Calculated properties

compound	symmetry	system	method	result	experiment
monoclinic Sn2Si3C5	Cm	under uniaxial strain of +1.2% in the [010] direction	GGA-PBE	lattice constant a 10.88 Å; lattice constant b 3.324 Å; lattice constant c 8.087 Å; density 4.981 g/cm³; mean distance to the nearest neighbour 1.955 Å; shortest distance from C to its first shell of neighbours 1.875 Å	-
monoclinic SnSi3O8	C2/m	under uniaxial strain of -3% in the [010] direction	GGA-PBEsol	lattice constant a 8.659 Å; lattice constant b 5.511 Å; lattice constant c 4.403 Å; density 5.233 g/cm³; mean distance to the nearest neighbour 1.784 Å; shortest distance from Si to its first shell of neighbours 1.746 Å	-
BaSrTi2O6	P4mm	+1.6% uniaxial strain along [110]	GGA-PBEsol	lattice constant a 3.962 Å; lattice constant c 7.883 Å; density 5.593 g/cm³; mean distance to the nearest neighbour 2.096 Å; shortest distance from Sr to its first shell of neighbours 2.711 Å; mean transverse strain -0.446 %	-
monoclinic InTaCl8	P2	-	PBE+D3(BJ)	lattice constant a 5.900 Å; lattice constant b 7.786 Å; lattice constant c 6.071 Å; density 3.491 g/cm³; mean distance to the nearest neighbour 2.345 Å; β of the conventional cell 98.80 °	-
trigonal Y2InGa3N6	P31m	-	GGA-PBEsol	lattice constant a 5.945 Å; lattice constant c 5.548 Å; density 5.728 g/cm³; mean distance to the nearest neighbour 2.008 Å	-
tetragonal Sr2RuTaO6	P4/mmm	under uniaxial strain of +2.25% in the [110] direction	GGA-PBEsol	lattice constant a 3.997 Å; lattice constant c 7.879 Å; density 7.301 g/cm³; mean distance to the nearest neighbour 2.111 Å; shortest distance from Sr to its first shell of neighbours 2.658 Å; longest distance from Sr to its first shell of neighbours 2.963 Å	-
trigonal LiMg2	P-3m1	-	GGA-PBEsol	lattice constant a 3.148 Å; lattice constant c 15.14 Å; density 1.420 g/cm³; mean distance to the nearest neighbour 3.080 Å; shortest distance from Mg to another atom 3.053 Å	-
orthorhombic TiVSi2	Cmmm	-	GGA-PBE	lattice constant a 3.473 Å; lattice constant b 4.267 Å; lattice constant c 7.459 Å; density 4.656 g/cm³; mean distance to the nearest neighbour 2.522 Å; shortest distance from Ti to its first shell of neighbours 2.601 Å	-
Cd6S3SeTe2	P3m1	+3% biaxial strain in the (0001) plane	GGA-PBE	lattice constant a 4.519 Å; lattice constant c 21.01 Å; density 4.939 g/cm³; mean distance to the nearest neighbour 2.653 Å; shortest distance from Cd to its first shell of neighbours 2.572 Å; longest distance from Cd to its first shell of neighbours 2.875 Å	-
rhombohedral magnesium titanium trioxide	R3m	-	GGA-PBE	lattice constant a 5.435 Å; lattice constant c 7.074 Å; density 3.308 g/cm³; mean distance to the nearest neighbour 1.875 Å	MgTiO3 (R-3): density 3.91 g/cm³ (298 K)
Nb8Al2C3N3	P-3m1	+0.75% uniaxial strain along [0001]	GGA-PBE	lattice constant a 3.113 Å; lattice constant c 24.55 Å; density 7.053 g/cm³; mean distance to the nearest neighbour 2.271 Å; shortest distance from Nb to its first shell of neighbours 2.145 Å; longest distance from Nb to its first shell of neighbours 2.270 Å	-
trigonal Si3C2Ge	P3m1	-	DFT-LDA	lattice constant a 3.057 Å; lattice constant c 18.91 Å; density 3.925 g/cm³; mean distance to the nearest neighbour 2.033 Å	-
tetragonal InGa2N3	I-4m2	under uniaxial strain of -1% in the [001] direction	GGA-PBEsol	lattice constant a 3.295 Å; lattice constant c 13.93 Å; density 6.505 g/cm³; mean distance to the nearest neighbour 1.989 Å; shortest distance from N to its first shell of neighbours 1.959 Å; longest distance from N to its first shell of neighbours 2.130 Å	-
rhombohedral NbMoAl10	R-3	under uniaxial strain of -1% in the [0001] direction	GGA-PBEsol	lattice constant a 4.976 Å; lattice constant c 26.06 Å; density 4.090 g/cm³; mean distance to the nearest neighbour 2.699 Å; shortest distance from Al to its first shell of neighbours 2.691 Å; longest distance from Al to its first shell of neighbours 2.965 Å	-
Sm3Co4Sn2As2	Immm	-	GGA-PBE	lattice constant a 4.335 Å; lattice constant b 6.843 Å; lattice constant c 14.01 Å	-
monoclinic AuCu5Sn6	C2/m	under uniaxial strain of +1% in the [100] direction	GGA-PBEsol	lattice constant a 21.83 Å; lattice constant b 4.126 Å; lattice constant c 5.092 Å; density 8.885 g/cm³; mean distance to the nearest neighbour 2.613 Å; shortest distance from Au to its first shell of neighbours 2.546 Å	-